## PH4Br (phosphonium bromide) (space group P4/nmm)
r2SCAN+rVV10 results
electron eff. mass (ab plane): 0.44 m0
electron effective mass along the c axis: 0.59 m0

## Na3Li3Mn2(CO3)2(PO4)2 (space group P1)
r2SCAN+U results
effective electron mass at 15° to the a* axis: 0.57 m0
m_e* (15° from [001]): 0.63 m0
effective mass of electrons at an angle of 4° to the crystallographic b axis: 0.71 m0

## RbHoS2 (space group R-3m)
r2SCAN+rVV10 results
electron eff. mass (ab plane): 0.48 m0
electron effective mass along the c axis: 0.66 m0

## Ba3TaP3O (space group Pnma)
r2SCAN+rVV10 results
effective electron mass in the a direction: 0.64 m0
m_e* along b: 0.98 m0
electron effective mass along the c axis: 1.8 m0

## RbTlMgCl6 (space group P312)
r2SCAN+rVV10 results
electron eff. mass (ab plane): 1.1 m0
electron effective mass along the c axis: 1.4 m0

## GdDySe2I2 (space group Pmm2)
r2SCAN+rVV10 results
m_e* along b: 2.7 m0
effective electron mass in the a direction: 5.0 m0
electron effective mass along the c axis: 12 m0

## Cs3Ag(PO4)2 (space group C2/m)
r²SCAN results
m_e* along b: 1.2 m0
m_e* (3° from [001]): 13 m0

## MoTe2O7 (space group P21/c)
r²SCAN results
effective mass of electrons at an angle of 3° to the normal of the ab plane: 1.7 m0
m_e* along b: 5.6 m0
electron effective mass in a direction tilted 3 degrees from the a axis: 31 m0

## Pb5Ge3O11 (PGO) (space group P3)
r²SCAN results
electron eff. mass (ab plane): 4.5 m0
electron effective mass along the c axis: 15 m0

## C9H8ClNO3 (space group P-1)
r2SCAN+rVV10 results
conduction-band effective mass at 2° from [110]: 3.0 m0
effective mass of electrons at an angle of 4° to the normal of the ab plane: 7.5 m0
conduction-band effective mass at 4° from [1−10]: 16 m0

## CrO(PO4) (space group Cc)
r2SCAN+U results
m_e* (4° from [001]): 34 m0

## C7H12N6 (space group P-1)
r2SCAN+rVV10 results
effective mass of electrons at an angle of 7° to the crystallographic b axis: 3.7 m0
effective electron mass at 8° to the a* axis: 10 m0

## PdBrCl3 (space group P1)
r2SCAN+rVV10 results
conduction-band effective mass at 11° from [10−1]: 4.1 m0
electron effective mass in a direction tilted 23 degrees from the a axis: 8.6 m0
m_e* at 10° from the (010) plane normal: 12 m0

## Ag2HgI4 (silver tetraiodomercurate(II)) (space group P-42m)
r2SCAN+rVV10 results
electron eff. mass (ab plane): 0.26 m0
electron effective mass along the c axis: 0.33 m0

## Na2SnGeO4 (space group Pmn21)
r²SCAN results
m_e* along b: 0.51 m0
effective electron mass in the a direction: 0.65 m0
electron effective mass along the c axis: 1.1 m0

## Na2NdSmS4 (space group P2/m)
r²SCAN results
m_e* (7° from [001]): 0.51 m0
m_e* along b: 0.54 m0
effective electron mass at 7° to the a* axis: 0.73 m0